Computed values

1. Σ9 (11 11 -1)/(-1-11) [1-10] asymmetric tilt boundary in an fcc aluminum bicrystal: r2SCAN meta-GGA shortest Al-Al distance 2.56 Å
2. Σ13 (431)[-111] symmetric tilt grain boundary in CsCl-type IrAl: r2SCAN meta-GGA shortest Al-Al distance 2.64 Å, shortest Al-Ir distance 2.41 Å, shortest Ir-Ir distance 2.75 Å
3. Σ27 (115)[1-10] symmetric tilt grain boundary in L12 Al3Sc: r2SCAN meta-GGA shortest Al-Al distance 2.71 Å, shortest Al-Sc distance 2.78 Å, shortest Sc-Sc distance 3.02 Å
4. Σ57 (227)[1-10] symmetric tilt grain boundary in CsCl-type RhAl: r2SCAN meta-GGA shortest Al-Al distance 2.64 Å, shortest Al-Rh distance 2.40 Å, shortest Rh-Rh distance 2.58 Å
5. Σ5 (001) twist grain boundary in CsCl-type RuAl: r2SCAN meta-GGA (remark: a lower structure may exist) shortest Al-Al distance 2.71 Å, shortest Al-Ru distance 2.39 Å, shortest Ru-Ru distance 2.33 Å
6. AlBr3 (#14): rev-vdW-DF2 shortest Al-Al distance 3.341 Å, shortest Al-Br distance 2.253 Å